Computed values

DFT-r2SCAN predicts that the CrCuSe<sub>2</sub> (11-20) surface (R3m, #160) (5.5 Å thick) (remark: doubtful: it includes the strain energy of another functional's geometry) has a surface energy per unit area of 0.61 J/m^2.